DFT results

- the reaction 6 HfN(s) + (CH3)2NNH2(g) → 2 Hf3N4(s) + 2 CH4(g): optB88-vdW//rev-vdW-DF2 (remark: not checked against measurements) ΔE_el for the reaction -3.92 eV, thermodynamic driving force as ΔG of reaction at 200 °C, each gas at 1 bar -4.53 eV, thermodynamic driving force as ΔG of reaction at 300 °C, each gas at 1 bar -4.62 eV, thermodynamic driving force as ΔG of reaction at 400 °C, each gas at 1 bar -4.71 eV
- gas-phase dissociative ionization e⁻ + WCl5(NMe3) → WCl5⁺ + NMe3 + 2 e⁻: B2GP-PLYP-D3(BJ)//ωB97X-D3(BJ) (remark: not checked against measurements) thermochemical threshold at 0 K 9.63 eV
- amorphous Ga2O3, Ga atom (bonded to 5 O at 1.87 to 2.03 Å) (the lower in coupling of 2 such), defect-free, quenched sample 7: r2SCAN with semicore states (remark: such values missed their lab check; a learned potential made the glass) NQCC C_Q for Ga-71 -15.9 MHz
- W interstitial in a-HfAl2O5, charge +2, Fermi level at mid-gap, mean over cells' lowest sites: r2SCAN+rVV10 on r2SCAN geometries (remark: not checked against measurements; a learned potential made the glass) solution energy referenced to bulk W 3.16 eV, formation energy with μ_W set to the energy of an isolated W atom -5.19 eV